DFT results

Nb3AsTe3 (space group P63/m, No. 176) by r2SCAN → average interband ε₂ between 800 and 2500 nm 23
RbKCdBr4 (space group P21/m, No. 11) by r²SCAN+rVV10 → convex hull distance ΔE_hull 41 meV per atom, cohesion energy 2.86 eV per atom, density 3.73 g cm⁻³
CsCaHCl2 (space group P4/mmm, No. 123) by r²SCAN + spin-orbit coupling → valence-band spin splitting 0.00 meV, linear-in-k valence-band spin-splitting parameter 0.00 eV Å, conduction-band spin splitting 0.00 meV, conduction-band spin-splitting coefficient α 0.00 eV Å
Sc2Rh3Ir3B4 (space group P2/m) by r2SCAN → elastic modulus c44 138 GPa, elastic modulus c55 132 GPa, elastic modulus c66 132 GPa, elastic modulus c15 0.1 GPa, elastic modulus c25 -2.5 GPa, elastic modulus c35 -4.1 GPa
Sr4NiRuO8 (space group Cmmm, No. 65) by r²SCAN+U → elastic modulus c44 63.7 GPa, elastic modulus c55 50.1 GPa, elastic modulus c66 63.3 GPa
Nb2Pd3 (space group I4/mmm, No. 139) by r2SCAN → DOS at E_F 0.62 per eV per atom
Ni2Cu (space group Immm) by r2SCAN → avg. Bader vol. (Ni) 10.8 Å^3, avg. Bader vol. (Cu) 10.7 Å^3
Ti4NbZn (space group C2/m, No. 12) by r2SCAN → avg. Bader vol. (Ti) 13.9 Å^3, avg. Bader vol. (Nb) 23.9 Å^3, avg. Bader vol. (Zn) 20.2 Å^3
SrMnBr4 (space group Cccm, No. 66) by HSE06 → calculated smallest valence-to-conduction band separation at the same k-point 4.61 eV
FeCo3 (space group P4/nmm, No. 129) by r2SCAN → Fe atomic magnetic moment μ(Fe) 2.99 μ_B
SrLa4Bi5 (space group Immm, No. 71) by r²SCAN+rVV10 → bismuth 6p band centre (filled states only, Fermi level at zero) -1.17 eV
C16H11NO (space group P-1, No. 2) by r²SCAN+rVV10 → effective electron mass at 4° to the c direction 0.73 mₑ, effective electron mass along a direction 19° from [010] 16 mₑ
Li8CdGa2 (space group R-3m, No. 166) by r2SCAN → real dielectric function ε_1(633 nm) -13, Im(ε) at 633 nm 4.0
Sc4Sb3 (space group C2/m) by r2SCAN → PDOS(E_F) of scandium 3d orbitals per eV per atom of Sc 0.92, PDOS(E_F) of antimony 5s orbitals per eV per atom of Sb 0.003, PDOS(E_F) of antimony 5p orbitals per eV per atom of Sb 0.067
RbRa2IO6 (space group R-3, No. 148) by r²SCAN + spin-orbit coupling → E_g (r2SCAN+SOC) 3.42 eV
RuIrZn6 (space group Pmm2, No. 25) by r2SCAN → average interband ε₂ between 800 and 2500 nm 37
BiCdO2Cl (space group P21/m, No. 11) by r²SCAN+rVV10 → electric field gradient V_zz at Cl 6.38 ×10²¹ V/m², asymmetry parameter of the electric field gradient at Cl 0.04, magnitude of the Cl quadrupole coupling constant 12.6 MHz, position of the highest-frequency peak in the chlorine NQR spectrum 6.31 MHz
La3Pd2Pt2Ge4 (space group Immm, No. 71) by r2SCAN → Drude plasma frequency 3.45 eV, root-mean-square Fermi velocity 3.92 ×10⁵ m/s, ρ·λ 17.9 ×10⁻¹⁶ Ω m², ω_p,min 2.78 eV, Drude plasma energy (maximum over directions) 4.10 eV, resistivity scaling figure of merit ρλ for the best axis 12.5 ×10⁻¹⁶ Ω m²
Sc2Nb3Ge3 (space group Amm2, No. 38) by r2SCAN → interband imaginary permittivity ε″ at 3 eV 13, interband imaginary permittivity ε″ at 5 eV 11
KCo2PdCl8 (space group P-1, No. 2) by r²SCAN+U+rVV10 → atomic volume 23.9 A^3/atom
SeF (space group P1, No. 1) by r²SCAN+rVV10 shifted to the HSE06 gap → principal index of refraction at λ = 589 nm with vibration direction 31° from c 2.10, n(589 nm) at 38° from the b axis 2.27, index of refraction at 4° to the a-axis for a wavelength of 589 nm 2.75
HgRh2S4 (space group Fd-3m, No. 227) by r2SCAN → atomic volume 19.0 A^3/atom
ScIrIn5 (space group P4/mmm, No. 123) by r2SCAN → electric field gradient V_zz at Sc -0.42 ×10²¹ V/m², asymmetry parameter of the electric field gradient at Sc 0.00, magnitude of the Sc quadrupole coupling constant 2.23 MHz, position of the highest-frequency peak in the scandium NQR spectrum 0.479 MHz
AgVICl6 (space group P1, No. 1) by r²SCAN+rVV10 → μ_0M 0.048 T
ZrMoP (space group Pnma) by r2SCAN → real dielectric function ε_1(633 nm) 6.5, Im(ε) at 633 nm 17
Y5CuW8O32 (space group C2, No. 5) by r2SCAN → avg. Bader vol. (Y) 12.4 Å^3, avg. Bader vol. (Cu) 11.6 Å^3, avg. Bader vol. (W) 9.0 Å^3, avg. Bader vol. (O) 13.3 Å^3
Ba2CuO2Br (space group R-3m, No. 166) by r²SCAN+rVV10 → convex hull distance ΔE_hull 0.0 meV per atom, cohesion energy 4.90 eV per atom, density 4.85 g cm⁻³
C14H15ClO2 (space group P21) by r²SCAN+rVV10 shifted to the HSE06 gap → threshold energy for direct absorption of 1 per micrometer 5.02 eV, calculated energy difference ΔE (absorption onset minus band gap) 0.10 eV, threshold energy for direct absorption of 10 per micrometer 5.30 eV, α_dir(589 nm) 0.00 per μm, ideal solar cell efficiency for a 0.5 μm thick absorber with direct absorption only 0.0 %
Ta2PdPt (space group Cmmm, No. 65) by r2SCAN → reflectance at a wavelength of 450 nm 51 %, reflectance at a wavelength of 550 nm 60 %, reflectance at a wavelength of 633 nm 63 %, reflectance at a wavelength of 650 nm 63 %
Zn2NiSbO6 (space group P21/m, No. 11) by r²SCAN+U → per-atom electron population of the occupied Zn(3d) states 9.9, centre of gravity of the occupied Zn 3d states with respect to the top of the valence band -4.63 eV, per-atom electron population of the occupied Ni(3d) states 8.0, centre of gravity of the occupied Ni 3d states with respect to the top of the valence band -3.33 eV, per-atom electron population of the occupied Sb(5s) states 0.7, centre of gravity of the occupied Sb 5s states with respect to the top of the valence band -8.57 eV
C13H21Cl2FN2Pd (space group P-1, No. 2) by r²SCAN+rVV10 → hole effective mass at 4° from the b axis 3.1 mₑ, hole effective mass m_h* at 11° to the [111] axis 21 mₑ
YAu6Zn6 (space group P6/mmm, No. 191) by r2SCAN → bare Drude plasma energy 4.83 eV, lowest of the three principal unscreened plasma energies 4.48 eV, position of the lowest plasmon resonance 11.49 eV, negative of the ratio of the real to the imaginary part of the permittivity at 633 nm 0.79, solar absorptance of an opaque sample 28 %, visible light transmittance of a 10 nm film 21 %